First-principles data

Task: estimate the r²SCAN+rVV10 result for a gain peak (mostly the O-H stretch of OH bonded to Si) in the infrared difference spectrum (after less before, reacting groups only, field normal to the surface, 20 cm-1 line width) of the step Si-O-H* + HfCl4 → Si-O-HfCl3* + HCl (earlier: SiCl4 binds at O-H and loses Cl as HCl, then H2O replaces the grafted group's Cl with OH, releasing HCl (three times)) on (101) surface of α-cristobalite SiO2 with 4.9 Q³ silanols/nm² (cell area 1.6 nm²) (remark: such values missed their lab check in r2SCAN+rVV10; the product may have lower forms).
Answer: band position (harmonic approximation) 3876 cm^-1